First-principles data

With r2SCAN meta-GGA, we obtain for AlYCO (space group P6<sub>3</sub>mc, No. 186) an α<sub>e</sub> of 1.00, an electron polaron binding energy of 76 meV, an electron polaron effective mass of 0.62 mₑ, an α<sub>h</sub> of 1.22, a hole polaron binding energy of 94 meV and a hole-polaron mass m<sub>pol</sub> of 1.3 mₑ.